LuB3C3 (P-62m) | r2SCANh | calculated minimum direct energy gap: 1.52 eV | calculated E_gap with SO coupling: 0.89 eV | calculated density: 5.29 g/cm3 | energy above the convex hull of competing phases: 38 meV atom⁻¹